- O24P6Ta3V in P1, no. 1: r²SCAN+U shifted to the HSE06 gap static refractive index n(0) 1.70, optical permittivity ε_opt 2.90, n(589 nm) 1.73, Δn(λ → ∞) 0.010, birefringence at a wavelength of 589 nm 0.011, V-number 37
- AgNa2Se6U2 in C2/m, no. 12: r²SCAN+rVV10 shifted to the HSE06 gap static refractive index n(0) 3.37, optical permittivity ε_opt 11.4, n(589 nm) 2.76, Δn(λ → ∞) 1.820, birefringence at a wavelength of 589 nm 0.094, absorption threshold for vertical transitions at α = 1 μm⁻¹ 0.52 eV